{"compound": "O at an interstitial site in amorphous InGaZnO4 formed by cooling at 270 K/ps", "system": "at a site where it rests at charge 0 as a peroxide ion, with O bonded to Ga at 1.84 Å, Zn at 2.01 Å, and O bonded to In at 2.13 Å", "method": "HSE06", "remark": "a learned potential made the glass; not checked against measurements, and a related check on crystals missed; one site in one model", "(0/2-) thermodynamic transition level above the valence band edge [eV]": 1.33}
{"compound": "freestanding anatase (I41/amd) TiO2 (112) slab with 6 cation layers", "system": "HF uptake: 3 per 29 Å² per face", "method": "r2SCAN+rVV10", "remark": "not checked against measurements; some molecules are loosely bound and turn easily; sensitive to the arrangement of H", "size of the vacuum-level shift from one face to the other [eV]": 0.01, "Δ(E_vac − E_VBM) relative to the bare film (bulk VBM, mean of the two faces) [eV]": -0.08}